Calculated properties

* amorphous In-Zn-O (In:Zn = 1:1) containing one interstitial H$_{2}$ molecule, E$_{F}$ at the CBM, relative to H$_{2}$ gas: DD-PBE0 (remark: a learned potential made the glass; not checked against measurements) standard deviation over sites beside voids of the formation energy (charge 0, where H2 stays whole) 0.10 eV
* amorphous Si$_{3}$N$_{4}$ with surface densities of 4.3 NH$_{2}$ and 4.3 NH per nm², reaction N-H* + AlHMe2 → N-AlMe2* + H2 (AlHMe2 = hydridodimethylaluminium), 1.16 nm² periodic slab, gas held at 10 Pa: transition-state theory on HSE06-D3(BJ)//r2SCAN+rVV10 (remark: r2SCAN+rVV10 missed its lab check on sticking probabilities; a higher saddle may lie on the way; its edge-sharing tetrahedra may be unusually reactive; one patch of a glass that a learned potential made; the slab has a lower form) Arrhenius activation energy of the reaction from the adsorbed state (250 °C) 0.70 eV, log10 of the rate constant of the reaction from the adsorbed state in s⁻¹ (250 °C) 6.3, log10 of the reverse rate constant in s⁻¹ (250 °C) 10.9, log10 of the reaction probability per collision (250 °C) 0.0
* surface-hydroxylated m-ZrO$_{2}$(-111) (4.5 OH_br/nm²), surface O atom (bonded to Zr, and to Zr of the adsorbate; accepting an H bond from O; 0.4 Å above the adsorbate-free surface's top heavy atom) beside the adsorbed product of the step O-Zr(NEtMe)3* + H2O → O-Zr(NEtMe)2(OH)* + HNEtMe (earlier: Zr(NEtMe)4 binds at O-H and loses NEtMe as HNEtMe), adsorption density 0.75 nm⁻²: HSE06 ΔSCF on r2SCAN+rVV10 geometries (remark: its lab check passed, but had no case like this; the product may have lower forms) core-level O 1s binding energy (from the vacuum level of the adsorbate-free surface, calibrated to one measured line) 534.43 eV, core-level O 1s binding-energy shift (relative to the substrate's own line) -0.20 eV
* dissociative electron ionisation of an isolated BCl(NH$_{2}$)$_{2}$ molecule into BCl(NH$_{2}$)⁺, neutral NH$_{2}$ and 2 outgoing electrons: r2SCAN-D4//ωB97X-D3(BJ) (remark: not checked against measurements) thermochemical threshold energy at 0 K 12.15 eV
* amorphous In-Ga oxide (In:Ga = 1:5), O atom (neighbours Ga at 1.77 Å (which has 3 O), Ga at 1.79 Å (4 O); 3.15 Å from the defect) at an O vacancy (charge +1; the missing O was bonded to 1 In and 2 Ga; nearest metals Ga at 1.5 Å, Ga at 2.0 Å, In at 2.5 Å, Ga at 3.3 Å and Ga at 3.6 Å): HSE06 on r2SCAN geometries (remark: not checked against measurements; a learned potential made the glass; this form is never the stable one in HSE06) isotropic ¹⁷O hyperfine coupling -20.4 MHz, principal ¹⁷O hyperfine value (smallest in size) -9.3 MHz, principal ¹⁷O hyperfine value (middle in size) -10.1 MHz, principal ¹⁷O hyperfine value (largest in size) -41.7 MHz
* bond scission of adsorbed CH$_{3}$CH$_{2}$CH$_{2}$CH$_{2}$ that gives CH$_{3}$CH$_{2}$CHCH$_{2}$* and H* on rhodium (211): optB88-vdW//rev-vdW-DF2 (remark: the same calculation in rev-vdW-DF2 missed its lab check) activation barrier from the adsorbed reactant 0.14 eV
* am-SiO$_{2}$ with a surface OH concentration of 4.1 per nm², Si atom (in a molecule with no bond to the surface; bonded to N and 3 C) of intact adsorbed SiMe3(NMe2), adsorption density 0.69 nm⁻²: r2SCAN ΔSCF on r2SCAN+rVV10 geometries (remark: not checked against measurements; one small patch, and a learned potential made the glass; the surface is metastable, as it has a lower form) core-level Si 2p3/2 binding-energy shift (relative to Si bonded to N and 3 C in gaseous SiMe3(NMe2)) 0.13 eV, initial-state part of the Si 2p3/2 shift (relative to Si bonded to N and 3 C in gaseous SiMe3(NMe2)) 0.78 eV, final-state (screening) part of the Si 2p3/2 shift (relative to Si bonded to N and 3 C in gaseous SiMe3(NMe2)) -0.65 eV
* amorphous Al$_{2}$O$_{3}$ film surface with an areal OH density of 7.2/nm², reaction O-H* + Ru(EtCp)2 → O-Ru(EtCp)* + EtCpH (Ru(EtCp)2 = bis(ethylcyclopentadienyl)ruthenium) at a full inhibitor layer of ethanol (bound by EtOH + OH* → C2H5O* + H2O; 5.4 per nm²), less one molecule per cell,, simulation cell cross-section 1.11 nm²: rev-vdW-DF2//r2SCAN+rVV10 (remark: not checked against measurements; one patch of a glass that a learned potential made; the slab has a lower form) reaction energy (from the separated reactants to the adsorbed products) 1.75 eV, reaction energy (from the separated reactants to the separated products) 2.20 eV
* wurtzite AlN with Zn on 25% of the cation sites and Hf on 25% of the cation sites, stress-free, one quasi-random Al24Zn12Hf12N48 cell: r2SCAN+rVV10 (remark: not checked against measurements) lattice constant a 3.277 Å, lattice constant c 5.056 Å
* gas-phase reaction W(NMe2)5 → W(NMe2)4 + NMe2: a collision-limit estimate on ωB97M-V//PBE0-D3(BJ) (remark: not checked against measurements) log10 of an upper bound on the high-pressure rate constant in s⁻¹ (200 °C) -0.7, log10 of an upper bound on the high-pressure rate constant in s⁻¹ (300 °C) 2.9, log10 of an upper bound on the high-pressure rate constant in s⁻¹ (400 °C) 5.3
* α-Al$_{3}$Y: TASK (remark: not checked against measurements) Fermi surface area summed over both spins 17.3 Å⁻², mean Fermi velocity 7.71 ×10⁵ m/s, density of states at the Fermi level 0.300 states/(eV atom)
* Cu(111) + 1.5 H/nm² (adsorbed on the bare surface), 0.66 nm^2 surface supercell: r2SCAN+rVV10 mean Bader charge before the modification (surface Cu bonded to 1 H of the added atoms) -0.03 e, mean Bader charge after the modification (surface Cu bonded to 1 H of the added atoms) 0.09 e, mean length of the intact back bonds to Cu before the modification (surface Cu bonded to 1 H of the added atoms) 2.513 Å, mean length of the intact back bonds to Cu after the modification (surface Cu bonded to 1 H of the added atoms) 2.527 Å
* HF-treated amorphous HfO$_{2}$ with 0.8 HF/nm² adsorbed on a surface that started with 6.7 OH/nm², 1.20 nm^2 surface supercell: rev-vdW-DF2//r2SCAN+rVV10 (remark: a rebuilt layer, which a real surface needn't reach; one patch of a glass that a learned potential made) shift of the vacuum level from the unmodified surface (against the potential deep in the slab) -0.14 eV
* otherwise clean Si(001)-2×1, with its top two layers of Ge, reaction H* + H* → H2(g) (recombinative desorption) at neighbouring atoms of two dimers in one row (Ge-H and Ge-H), 2.36 nm² cell: RPBE//r2SCAN+rVV10 (remark: not checked against measurements; the reference surface relaxed to a lower form) reaction energy (to the separated products) 0.40 eV, reaction energy (to the adsorbed products, before desorption) 0.44 eV, desorption energy of the gaseous product -0.03 eV
* gas-phase reaction BiMe3 + H2O → BiMe2(OH) + CH4: transition-state theory on CCSD(T)//PBE0-D3(BJ) (remark: not checked against measurements; the barrier from the reactants' complex may be much higher) log10 of the rate per molecule in s⁻¹ under 100 Pa of the co-reactant (200 °C) -15.3, log10 of the rate per molecule in s⁻¹ under 100 Pa of the co-reactant (300 °C) -12.1, log10 of the rate per molecule in s⁻¹ under 100 Pa of the co-reactant (400 °C) -9.8
* Si$_{2}$H$_{6}$* + Cl* → SiH$_{3}$SiH$_{2}$* + HCl* on the Si-terminated TiSi(210) surface (b < c < a): rev-vdW-DF2 (remark: the barrier may be too low, as DFT didn't follow the whole path; the barrier may be far too high, as the path may not begin at the reactant's lowest pose) Si-H distance in the transition state (breaking bond) 2.20 Å, H-Cl distance in the transition state (forming bond) 1.36 Å, magnitude of the transition state's imaginary frequency (rigid slab) 38 cm-1, net Bader charge on the adsorbate in the transition state -0.71 e, zero-point correction to the forward barrier -0.08 eV
* polar o-phase (Pca21) Hf$_{0.5}$Zr$_{0.5}$O$_{2}$ (111) film with 5 layers of metal ions and vacuum on both sides, c as the polar axis, Hf layers alternating with Zr layers, each surface carrying 3 adsorbed H$_{2}$O per 45 Å²: LDA on r2SCAN+rVV10 geometries (remark: not checked against measurements; sensitive to the arrangement of H) vacuum level at the polarization's positive face minus that at its negative face -1.64 eV
* BH$_{3}$* → BH$_{2}$* + H* on Mo(110) precovered with 1.7 (CH$_{3}$)$_{3}$CN/nm², cell cross-section 1.75 nm^2: harmonic transition-state theory on r2SCAN+rVV10//rev-vdW-DF2 (remark: the same calculation in rev-vdW-DF2 missed its lab check on clean surfaces' barriers; any barrier to entering the layer is left out) log10 of the reaction probability per collision from the gas (300 °C, if the layer doesn't block it) 0.0
* shorted PbZr$_{0.5}$Ti$_{0.5}$O$_{3}$-based FeCAP (P4mm phase, (001) orientation) with Cu(001) electrodes, 17 cation planes thick, ending in PbO, ordered alloy, fcc Cu strained to fit the film, single domain: PBEsol on r2SCAN+rVV10 geometries (remark: the same calculation in HSE06 missed its lab check; an interface reacted) electron barrier (interface that the polarization points away from) 0.90 eV, electron barrier (interface that the polarization points toward) 0.77 eV, hole barrier (interface that the polarization points away from) 1.49 eV, hole barrier (interface that the polarization points toward) 1.61 eV
* clean (100) surface of TiN, WF6 adsorbed on a full inhibitor layer of butanethiol (bound by BuSH → C4H9S* + ½ H2; 5.6 per nm²), less one molecule per cell,, simulation cell cross-section 1.78 nm²: r2SCAN+rVV10 (remark: it binds more strongly between the inhibitors; the reference layer relaxed to a lower form) shortest distance from the molecule's F to an inhibitor's H 2.43 Å, height of the precursor's W above the undisturbed layer's top heavy atom 1.4 Å, net Bader charge of the adsorbed molecule -0.38 e
* reaction Ni(iPr-amd)* → Ni* + iPr-amd* on Ni-terminated δ-Ni2Si(100) (axes b < a < c), iPr-amd: N,N'-diisopropylacetamidinate: harmonic transition-state theory on optB88-vdW//rev-vdW-DF2 (remark: the same calculation in rev-vdW-DF2 missed its lab check on barriers) log10 of the forward rate constant in s⁻¹ (200 °C) 7.4, log10 of the forward rate constant in s⁻¹ (300 °C) 8.4, log10 of the forward rate constant in s⁻¹ (400 °C) 9.1, log10 of the backward rate constant in s⁻¹ (300 °C, per site at unit coverages) 7.8
* In-Ga-Zn oxide (amorphous, 4:1:1 metal atomic ratio), In atom (bonded to 6 O; 3.36 Å from the defect) at interstitial H (charge -1; as a hydroxyl; nearest metals Zn at 2.3 Å, Ga at 2.5 Å, In at 2.5 Å, Zn at 2.7 Å and Ga at 2.8 Å): LAK on r2SCAN geometries (remark: such values missed their lab check, which had only other elements; a learned potential made the glass; it may ionize in a larger cell; metals trap two of the electrons, and in HSE06 such forms are almost never as stable as charge +1) quadrupole coupling C_Q of ¹¹⁵In -171 MHz
* the aqueous cleavage of the Si-Si bond of SiHF2-SiH3 (a cluster model of silicon) by OH⁻, 3 further explicit waters, etchant at 1 mol/L, an alternative to the lowest path found, associative path: ωB97M-V/C-PCM//B3LYP-D4 (remark: this method missed its lab check; rough, as a constrained structure stands in for a saddle) Gibbs energy barrier at 25 °C (largest rise from the reactants or any minimum reached first) 47.2 kJ/mol
* gaseous TiClBr2⁻, triplet, anion of: dibromochlorotitanium: ωB97X-D3(BJ) Ti-Cl distance 2.324 Å, Ti-Br distance (center to ligand) 2.497 Å, Br-Ti-Br angle 112 degrees, Br-Ti-Cl angle 124 degrees
* non-crystalline Ga-Zn oxide of metal composition Ga:Zn = 5:1, Ga atom (bonded to 4 O; 3.28 Å from the defect) at interstitial H (charge -1; as a hydroxyl; nearest metals Ga at 2.6 Å, Zn at 2.7 Å, Ga at 3.1 Å, Ga at 3.2 Å and Ga at 3.3 Å): DFT-r2SCAN (remark: such values missed their lab check; a learned potential made the glass; metals trap two of the electrons, and in HSE06 such forms are almost never as stable as charge +1; includes a lasting rearrangement of the glass) quadrupole coupling C_Q of ⁷¹Ga 25.0 MHz, field-gradient asymmetry η 0.82
* MoSi$_{2}$, [001] step on the (110) surface, C11b structure, unreconstructed, one layer high, from the vicinal (310) surface with terraces 4.5 Å wide: RPBE on rescaled PBEsol geometries (remark: the same calculation in r2SCAN+rVV10 missed its lab check) step formation energy per period 1197 meV, step formation energy per length 151.6 meV/Å
* gas-phase reaction W(iBu)Cl5 → WCl5 + iBu: CCSD(T)//PBE0-D3(BJ) (remark: spin-orbit coupling is treated only roughly) bond dissociation enthalpy at 298 K 107.7 kJ/mol
* In-Ga-Zn oxide (amorphous, 1:1:2 metal atomic ratio), O atom (bonded to 1 In, 1 Ga and 2 Zn; 3.62 Å from the defect) at interstitial H (charge +1; as a hydroxyl; nearest metals Zn at 2.3 Å, Zn at 2.5 Å, Ga at 2.5 Å, In at 2.9 Å and Ga at 3.0 Å): HSE06 on r2SCAN geometries (remark: such values missed their lab check; a learned potential made the glass; the sign means little, as η is near 1) quadrupole coupling C_Q of ¹⁷O -2.57 MHz
* gaseous As(OEt)2, name: diethoxoarsenic: ωB97X-D3(BJ) zero-point energy 3.850 eV
* SiC (P6$_{3}$mc), 3SSF(5,3) stacking fault on the (0001) basal plane, polytype 4H, Zhdanov numbers along the outward normal of the Si face, one fault per 60 Å: TASK on r2SCAN geometries (remark: not checked against measurements) calculated band gap narrowing 0.621 eV, valence band edge relative to the perfect crystal's 0.047 eV, conduction band edge relative to the perfect crystal's -0.574 eV
* Hf(HCl)(NH$_{2}$)Cl$_{3}$(a) → Hf(NH$_{2}$)Cl$_{3}$(a) + HCl(a), HfN(100), Hf/N termination: optB88-vdW//rev-vdW-DF2 (remark: the same calculation in rev-vdW-DF2 missed its lab check; the program warned about an electronic state; freeing the products takes more than this barrier; a reactant or product has no intact minimum) activation barrier from the adsorbed reactant 0.22 eV
* Si(100)-(2×1):H,OH (one of each per dimer, OH at the same end of every dimer in a row), band of the symmetric C-H stretch of CH2 bonded to C and N (the higher in wavenumber of 2 such; one mode per cell) at the reacting site after the step O-H* + Hf(NEtMe)4 → O-Hf(NEtMe)3* + HNEtMe, supercell cross-section 1.2 nm²: DFT-PBEsol (remark: not checked against measurements; the product may have lower forms; rough, from few k-points) infrared intensity (per cell, summed over both in-plane directions) 16 km/mol